| Compound | Symmetry | Case | Theory | Spin-up minus spin-down electron count in the atom's Voronoi cell [electrons] |
|---|---|---|---|---|
| 4H-carborundum | - | Cd-for-Si substitution, 4H polytype, charge +1, spin 3/2, on the hexagonal site of Si, about C3v symmetry, nucleus: Si with 4 C at 1.86 to 1.88 Å, 1.86 Å from the atom with the most spin, mean of 3 alike, the higher in isotropic coupling's size of 2 such | r2SCAN on HSE06 geometries | 0.005 |
| monoclinic HfO2 | P21/c | Lu on Hf's site next to Ti on Hf's site, charge +2, spin 3/2, about C1 symmetry, nucleus: Ti with 7 O at 1.83 to 2.21 Å, part of the defect, 2.12 Å from the atom with the most spin | r2SCAN on HSE06 geometries | -0.055 |